Simulation summary

ZnO, (N_{O}–N_{O}) defect complex, charge +1, spin 1/2, about C1 symmetry, nucleus: Zn with 3 O at 1.95 to 2.00 Å and 1 Zn at 2.57 Å, 5.25 Å from the atom with the most spin; DFT-HSE06 (remark: this charge is never the stable one; the isotropic part lacks core polarization); smallest-magnitude principal value of the ⁶⁷Zn hyperfine tensor 29.0 MHz; ⁶⁷Zn HFC tensor eigenvalue of intermediate magnitude 29.1 MHz; zinc-67 hyperfine interaction along the principal axis of strongest coupling 31.6 MHz